Simulation summary

Compound & Case & Method & Remark & Result \\
\hline
regular network O atom close to the interface of amorphous SiO$_2$ on amorphous InGaZnO$_4$ & 3.3 Å into the amorphous InGaZnO4 from interface 1, total charge +1, reaction: O-H → H on another O, sought towards the channel's middle & DFT (r2SCAN) & one path at one site in one model; not checked against measurements & forward barrier 0.42 eV \\
amorphous oxide of In and Ga in the atomic ratio 1:1 & O vacancy holding one H (charge 0; as H on metal; the missing O was bonded to 2 In and 1 Ga; nearest metals Ga at 1.8 Å, In at 2.3 Å, In at 2.6 Å, In at 3.7 Å and In at 3.7 Å) & HSE06 on r2SCAN geometries & not checked against measurements; a learned potential made the glass; it may ionize in a larger cell; this form is never the stable one in HSE06 & standard deviation of the whole ESR pattern from In, Ga and H hyperfine splittings 803.3 mT; standard deviation of the whole ESR pattern from In, Ga and H hyperfine splittings (without the nucleus that adds most) 19.9 mT; participation ratio of the spin (as a share of a cell of about 180 atoms) 0.022 \\